First-principles data

| crystal | space group | case | method | remark | ε(+/0) − Ev [eV] | donor ionization energy (+/0) [eV] | acceptor ionization energy (0/-) [eV] | Ec − ε(0/-) [eV] | ε(-/2-) − Ev [eV] | Ec − ε(-/2-) [eV] |
|---|---|---|---|---|---|---|---|---|---|---|
| monoclinic HfO₂ | P2₁/c | point defect Rh(Hf) | DD-RSH-CAM | less sure for a partly filled d or f shell | 1.54 | 5.24 | 2.26 | 4.52 | 4.64 | 2.14 |